When the yttrium ruthenium oxide Y3RuO7 (C222_1) is calculated with Boltzmann equation in r2SCAN (remark: without scattering by spins), the κph anisotropy ratio (max/min, 300 K, r2SCAN-BTE) is 1.65, the smallest principal value of the lattice thermal conductivity tensor at 300 K calculated with the r²SCAN functional is 1.87 W/m·K and the directionally averaged lattice thermal conductivity κL at 300 K from the r2SCAN phonon BTE is 2.29 W/m·K.